DFT results

Q: What does r²SCAN-L give for Mo6AlSi (P4/mmm) (on the lattice of Fe6AlSi)?
A: The density of states within about 0.2 eV of the Fermi energy is 0.653 states/eV per atom.

Q: What does HISS give for SnAu3 (Pmmn)?
A: The density of states within about 0.2 eV of the Fermi energy is 0.242 states/eV per atom.

Q: What does MGGAC give for Hf4ScGaN2 (P-6m2) (+2% uniaxial strain along [1-100])?
A: The density of states within about 0.2 eV of the Fermi energy is 0.414 states/eV per atom.

Task: estimate the GGA-PBEsol result for Ni3Mo7 (C2/m).
Answer: density of states within about 0.2 eV of the Fermi energy 0.787 states/eV per atom

Q: What does vdW-DF3-opt2 give for NiTe2 (Cmcm)?
A: The density of states within about 0.2 eV of the Fermi energy is 0.546 states/eV per atom.

Task: estimate the r²SCAN result for Co3Ir3W2 (P-6m2).
Answer: density of states within about 0.2 eV of the Fermi energy 0.465 states/eV per atom, spin polarization near the Fermi level 9.24 % and maximum atom-resolved spin moment 1.340 μB

Q: What does GGA-PBEsol give for Cu2BaAs2 (P4/nmm) (on the lattice of BaCu2Sb2) (remark: doubtful)?
A: The density of states within about 0.2 eV of the Fermi energy is 0.423 states/eV per atom.

Q: What does MS-PBEl give for CuCoIrTa (F-43m)?
A: The density of states within about 0.2 eV of the Fermi energy is 0.320 states/eV per atom and the average Fermi velocity is 3.005 10⁵ m/s.

Task: estimate the r²SCAN-L result for Ti5W4Ir (P4/mmm).
Answer: density of states within about 0.2 eV of the Fermi energy 1.275 states/eV per atom

Q: What does MVS give for BaMg2Cd3 (P4/mmm)?
A: The density of states within about 0.2 eV of the Fermi energy is 0.455 states/eV per atom.

Q: What does rVV10 give for SnTaZrTe6 (Cm)?
A: The density of states within about 0.2 eV of the Fermi energy is 0.357 states/eV per atom, the G_Hill is 16.37 GPa, the isotropic Young's modulus in the Voigt–Reuss–Hill (VRH) scheme is 41.28 GPa and the Poisson's ratio νH in the Hill approximation is 0.261.

Q: What does HSEsol give for PtAg2Au2 (Cm) (on the lattice of PtCd2Ag2)?
A: The density of states within about 0.2 eV of the Fermi energy is 0.252 states/eV per atom.

Q: What does AM05 give for Au2PbBaAs2 (P-3m1) (+1.6% biaxial strain in the (11-20) plane)?
A: The density of states within about 0.2 eV of the Fermi energy is 0.183 states/eV per atom.

Q: What does BEEF-vdW give for NiCo2W (P4/mmm) (remark: doubtful: the average over energy may be far from the value at the Fermi level itself, and can even change the other way)?
A: The density of states within about 0.2 eV of the Fermi energy is 0.584 states/eV per atom.

Task: estimate the WC result for CuIr2Zr3 (Cmmm) (-3% uniaxial strain along [001]).
Answer: density of states within about 0.2 eV of the Fermi energy 0.719 states/eV per atom

Task: estimate the vdW-DF2 result for Nb7Ru (Im-3m) (+1.5% uniaxial strain along [001]).
Answer: density of states within about 0.2 eV of the Fermi energy 1.059 states/eV per atom

Task: estimate the DFT-LDA result for ThSi2-type YSi2.
Answer: density of states within about 0.2 eV of the Fermi energy 0.436 states/eV per atom

Q: What does HISS+SOC give for NbTaPbBaO6 (F-43m)?
A: The density of states within about 0.2 eV of the Fermi energy is 0.407 states/eV per atom.

Task: estimate the r²SCAN result for CaNi5 (P6/mmm).
Answer: density of states within about 0.2 eV of the Fermi energy 0.891 states/eV per atom, spin polarization near the Fermi level -69.31 % and maximum atom-resolved spin moment 0.571 μB

Q: What does SCAN give for Nb2RuCo3 (R-3m)?
A: The density of states within about 0.2 eV of the Fermi energy is 1.419 states/eV per atom.

Task: estimate the GGA-PBEsol result for HfAlCN (P3m1).
Answer: density of states within about 0.2 eV of the Fermi energy 0.380 states/eV per atom

Task: estimate the DFT-LDA result for Co2Ni3Ru (P3m1).
Answer: density of states within about 0.2 eV of the Fermi energy 1.538 states/eV per atom, spin polarization near the Fermi level -45.76 % and maximum atom-resolved spin moment 1.666 μB

Task: estimate the PBEsol+SOC result for UFe2P2 (P4/nmm) (+1% biaxial strain in the (001) plane).
Answer: density of states within about 0.2 eV of the Fermi energy 1.259 states/eV per atom, maximum atom-resolved spin moment 0.099 μB and maximum absolute local orbital moment 0.128 μB

Q: What does BEEF-vdW give for CrPt4Cu3 (I4/mmm)?
A: The density of states within about 0.2 eV of the Fermi energy is 0.614 states/eV per atom, the spin polarization near the Fermi level is 22.88 % and the maximum atom-resolved spin moment is 2.527 μB.